| compound | symmetry | theory | calculated energy band gap [eV] |
|---|---|---|---|
| Te₃SO₁₂ | P1̄ | HSE | 2.09 |
| ZnGe₂Te | P3̄m1 | r²SCAN | 0.00 |
| Mg₃₄HgZnSe₃₆ | P3̄m1 | HSE | 2.34 |
| Li₄Sr₂YAlSiN₆ | Cm | r²SCAN | 2.58 |